First-principles data

With GGA-PBE, we obtain for indium phosphide a unit-cell parameter a of 5.959 Å, a ρ_calc of 4.575 g/cm^3, a nearest-neighbor distance averaged over all atoms of 2.580 Å and an average distance between P and its 4 nearest neighbours of 2.580 Å. In experiments on it, a = 5.87 Å (cubic, single crystal) and the density is 4.79 g/cm³ (300 K).